| formula | case | functional | remark | result |
|---|---|---|---|---|
| gaseous AsHBr | name: bromohydridoarsenic | r2SCAN-D4//ωB97X-D3(BJ) | not checked against measurements | vertical ionization energy 8.93 eV; adiabatic ionization energy 8.87 eV; vertical electron affinity 1.36 eV; adiabatic electron affinity 1.50 eV; anion vertical detachment energy 1.56 eV |
| gaseous GeCl2(OH) | name: dichloro(hydroxo)germanium | B2GP-PLYP-D3(BJ)//ωB97X-D3(BJ) | not checked against measurements | vertical ionization energy 9.39 eV; adiabatic ionization energy 8.21 eV; vertical electron affinity 2.44 eV; adiabatic electron affinity 3.49 eV; anion vertical detachment energy 4.35 eV |
| gaseous TiMe | name: methyltitanium | r2SCAN-D4//ωB97X-D3(BJ) | not checked against measurements | vertical ionization energy 6.63 eV; adiabatic ionization energy 6.59 eV; vertical electron affinity 0.53 eV; adiabatic electron affinity 0.54 eV; anion vertical detachment energy 0.56 eV |
| gaseous PH(tBu) | name: (tert-butyl)hydridophosphorus | CCSD(T)//ωB97X-D3(BJ) | not checked against measurements | vertical ionization energy 8.54 eV; adiabatic ionization energy (the cation is rearranged) 6.76 eV; vertical electron affinity 1.03 eV; adiabatic electron affinity 1.12 eV; anion vertical detachment energy 1.13 eV |
| gaseous AlH(SiH3) | name: hydrido(silyl)aluminium | B2GP-PLYP-D3(BJ)//ωB97X-D3(BJ) | not checked against measurements | vertical ionization energy 7.38 eV; adiabatic ionization energy 6.55 eV; vertical electron affinity 0.88 eV; adiabatic electron affinity 1.37 eV; anion vertical detachment energy 1.78 eV |
| gaseous Mo(allyl)3 | name: tris(allyl)molybdenum | ωB97M-V//ωB97X-D3(BJ) | not checked against measurements | vertical ionization energy 6.89 eV; vertical electron affinity 0.98 eV; adiabatic electron affinity 1.27 eV; anion vertical detachment energy 1.74 eV |
| gaseous WF4 | name: tungsten tetrafluoride | r2SCAN-D4//ωB97X-D3(BJ) | not checked against measurements | vertical ionization energy 9.60 eV; adiabatic ionization energy 8.69 eV; vertical electron affinity 1.33 eV; adiabatic electron affinity 1.92 eV; anion vertical detachment energy 2.23 eV |
| gaseous GaClBr | name: bromochlorogallium | ωB97M-V//ωB97X-D3(BJ) | not checked against measurements | vertical ionization energy 9.10 eV; adiabatic ionization energy 7.97 eV; vertical electron affinity 2.46 eV; adiabatic electron affinity 3.14 eV; anion vertical detachment energy 3.68 eV |
| gaseous IrO2I2 | name: diiododioxoiridium | CCSD(T)//ωB97X-D3(BJ) | not checked against measurements; a large triples correction | vertical ionization energy 8.60 eV |
| gaseous Rh(EtCp) | name: (ethylcyclopentadienyl)rhodium | PBE0-D3(BJ)//ωB97X-D3(BJ) | not checked against measurements | vertical ionization energy 6.44 eV; adiabatic ionization energy 6.24 eV; vertical electron affinity 0.59 eV; adiabatic electron affinity 0.63 eV; anion vertical detachment energy 0.68 eV |
| gaseous Pd(PMe3) | name: (trimethylphosphine)palladium | r2SCAN-D4//ωB97X-D3(BJ) | not checked against measurements | vertical ionization energy 6.85 eV; adiabatic ionization energy 6.67 eV |
| gaseous ZnEt(SH) | name: ethyl(sulfanyl)zinc | r2SCAN-D4//ωB97X-D3(BJ) | not checked against measurements | vertical ionization energy 9.07 eV; adiabatic ionization energy 8.82 eV; adiabatic electron affinity 0.17 eV; anion vertical detachment energy 1.05 eV |
| gaseous Rh(CO)3(NO) | name: tricarbonyl(nitrosyl)rhodium | ωB97M-V//ωB97X-D3(BJ) | not checked against measurements; the double hybrid and the other functionals disagree | vertical ionization energy 8.70 eV; adiabatic electron affinity 1.54 eV |
| gaseous Ru(C2Me2)(CO)4 | name: (2-butyne)tetracarbonylruthenium | r2SCAN-D4//ωB97X-D3(BJ) | not checked against measurements | vertical ionization energy 8.08 eV; adiabatic ionization energy 7.25 eV; adiabatic electron affinity (the anion is in loosely held pieces) 1.13 eV; anion vertical detachment energy (the anion is in loosely held pieces) 2.60 eV |
| gaseous MoCl4 | name: molybdenum tetrachloride | ωB97M-V//ωB97X-D3(BJ) | not checked against measurements | vertical ionization energy 9.15 eV; adiabatic ionization energy 8.97 eV; vertical electron affinity 2.05 eV; adiabatic electron affinity 2.92 eV; anion vertical detachment energy 3.54 eV |
| gaseous SiCl2(OSiH3) | name: dichloro(siloxo)silicon | CCSD(T)//ωB97X-D3(BJ) | not checked against measurements | vertical ionization energy 8.83 eV; adiabatic ionization energy 7.25 eV; vertical electron affinity 1.58 eV; adiabatic electron affinity 2.67 eV; anion vertical detachment energy 3.72 eV |